DFT results

orthorhombic Ra₃Na₄Sb₄ (Immm, #71) by r2SCAN+rVV10 -> formation energy -0.9 eV/atom